{"formula": "rhombohedral Ti2Te3", "sg": "R-3", "xc": "hybrid DFT (HSE06)", "calculated energy gap [eV]": 0.00}